DFT results

Crystal; Symmetry; Case; Theory; Remark; Result
CuAuAl₂O₄; P6̄m2; superlattice with a 1 + 1 repeat; GAM; -; mean atomic volume 11.2 Å^3/atom
SrTiIrGa; F4̄3m; -; DFT-r2SCAN; doubtful: two programs disagree under PBEsol; conduction-band effective mass 0.94 m₀
CuNbO₃; C2/m; under biaxial strain of +3% in the (100) plane, other dimensions fixed; DFT-PBEsol; doubtful; "mean clamped-ion dielectric constant 6.236; isotropically averaged refractive index n(λ → ∞) 2.497"
SrHg₂Sn₂; I4/mmm; -; PET-OMAD-S (machine-learned potential); -; formation energy from the elements -0.41 eV/atom
Al₂NP; Cm; -; PET-OMAD-S (machine-learned potential); -; Debye temperature from elastic wave velocities 645.2 K
Mo₂Ir; I4/mmm; -; DFT-r2SCAN; -; formation energy from the elements -0.12 eV/atom
CdSnSeO6; P312; -; LAK; -; mean atomic volume 12.4 Å^3/atom
GePbC₃; R3̄m; -; r²SCAN+rVV10; -; mean atomic volume 13.3 Å^3/atom
ZrWCoSi₂; I4̄m2; (110) in-plane biaxial strain of +1.5%; DFT-r2SCAN; -; "electronic density of states near the Fermi level (within about 0.2 eV) 0.581 states/eV per atom; spin polarization near the Fermi level -16.38 %; largest atomic spin magnetic moment 1.630 μB; energy difference ΔE with respect to the unstrained lattice 7.796 meV atom⁻¹; direction-averaged in-plane stress σip (positive for tension) 5.337 GPa"
Zr₂CO; P4mm; at the lattice parameters of Zr₂CN; vdW-DF2; -; electronic density of states near the Fermi level (within about 0.4 eV) 0.353 states/eV per atom
In₂Ga₄Sb₅P; Cm; -; PET-OMAD-S (machine-learned potential); -; "longitudinal acoustic velocity (polycrystalline average) 3.769 km s⁻¹; transverse wave speed cT in a polycrystalline solid 2.014 km s⁻¹; Debye temperature from elastic wave velocities 218.6 K"
ordered Mg₀.₇₅Cd₀.₂₅S₀.₇₅Se₀.₂₅; Cm; -; optB88-vdW; doubtful: it includes the strain energy of another functional's geometry; formation energy from the elements -1.37 eV/atom
wurtzite BeS; P6₃mc; (0001) in-plane biaxial strain of +2%; DFT-PBEsol; -; "lowest zone-centre optic mode frequency (negative when imaginary) 160.2 1/cm; orientation-averaged phonon thermal conductivity at room temperature 102.6 W/m-K; in-plane (⊥ c) lattice thermal conductivity at room temperature 101.8 W/m-K; κL along the c axis at room temperature 104.1 W/m-K; directionally averaged lattice thermal conductivity at room temperature without isotope scattering 108.6 W/m-K"
BaBi2Te4; R-3m; -; r²SCAN+rVV10; without LO-TO splitting; highest-frequency Γ mode without LO–TO splitting 142 1/cm
CsRbCaH₄; I4mm; +4.5% [100]/[001] shear strain; DFT-HSE06; -; calculated direct gap Eg,dir 4.181 eV
LaPd₂SbAs; Cmcm; -; PET-OMat-S (machine-learned potential); -; formation energy from the elements -0.87 eV/atom